First-principles data

CCSD(T)//ωB97X-D3(BJ) predicts that the ScCl2 + F⁺ + 2e⁻ channel in the electron ionization of gas-phase ScFCl2 (remark: not checked against measurements) has a 0 K thermochemical threshold energy of 24.40 eV. PBE0-D3(BJ)//ωB97X-D3(BJ) gives the gas-phase dissociative electron attachment e⁻ + GeCl3(acac) → GeCl3 + acac⁻ (acac: acetylacetonato) (remark: not checked against measurements) a 0 K thermochemical threshold energy of 0.18 eV. CCSD(T)//ωB97X-D3(BJ) predicts that the gas-phase dissociative ionization e⁻ + BBr → B⁺ + Br + 2 e⁻ (remark: not checked against measurements) has a 0 K thermochemical threshold energy of 12.55 eV. r²SCAN-D4//ωB97X-D3(BJ) predicts that the gas-phase ion-pair formation e⁻ + CFBr2I → CFBr2⁺ + I⁻ + e⁻ (remark: not checked against measurements) has a 0 K thermochemical threshold energy of 6.72 eV. B2GP-PLYP-D3(BJ)//ωB97X-D3(BJ) predicts that the gas-phase dissociative ionization e⁻ + SnHF2 → SnHF⁺ + F + 2 e⁻ (remark: not checked against measurements) has a 0 K thermochemical threshold energy of 12.79 eV. r²SCAN-D4//ωB97X-D3(BJ) gives the gas-phase dissociative ionization e⁻ + SiH3Et → SiH2Et⁺ + H + 2 e⁻ (remark: not checked against measurements) a 0 K thermochemical threshold energy of 10.90 eV. r²SCAN-D4//ωB97X-D3(BJ) predicts that the gas-phase dissociative ionization e⁻ + MoCl(CO) → Mo(CO)⁺ + Cl + 2 e⁻ (remark: not checked against measurements) has a 0 K thermochemical threshold energy of 11.44 eV. ωB97M-V//ωB97X-D3(BJ) predicts that the CoCl(C2H4) + Cl⁺ + 2e⁻ channel in the electron ionization of gas-phase CoCl2(C2H4) (remark: not checked against measurements) has a 0 K thermochemical threshold energy of 16.01 eV. r²SCAN-D4//ωB97X-D3(BJ) predicts that the gas-phase ion-pair formation e⁻ + RuCpH(CO) → RuH(CO)⁺ + Cp⁻ + e⁻ (remark: not checked against measurements) has a 0 K thermochemical threshold energy of 10.12 eV. r²SCAN-D4//ωB97X-D3(BJ) gives the reaction CHF2CN(g) + e⁻ → CHF2⁺(g) + CN(g) + 2e⁻ (parent molecule: difluoroacetonitrile) a 0 K thermochemical threshold energy of 13.42 eV. ωB97M-V//ωB97X-D3(BJ) gives the gas-phase dissociative ionization e⁻ + SiCl(NMe2) → SiCl⁺ + NMe2 + 2 e⁻ (remark: not checked against measurements) a 0 K thermochemical threshold energy of 11.20 eV. CCSD(T)//ωB97X-D3(BJ) predicts that the Nb(NH2)3 + O⁺ + 2e⁻ channel in the electron ionization of gas-phase NbO(NH2)3 (remark: not checked against measurements; a large triples correction; a structure keeps a stray imaginary mode) has a 0 K thermochemical threshold energy of 21.58 eV.